First-principles data

[HSE06] Ga₆TeSe₂S₃, 2D form (remark: doubtful): E_vac − E_VBM = 6.18 eV
[PW91] SrCaSTe (R3m), (11-20) surface, 6.6 Å film: E_vac − E_VBM = 3.64 eV
[PET-OMAD-S (machine-learned potential)] monoclinic AgCu₂Sn (P2₁/m), (010) facet, 4.3 Å film: surface formation energy = 0.90 J/m2
[LDA] C54 TiSi2 (Fddd), (001) surface, 6.4 Å film: electronic DOS in a window of about ±0.2 eV centered on the Fermi energy = 0.886 states/eV per atom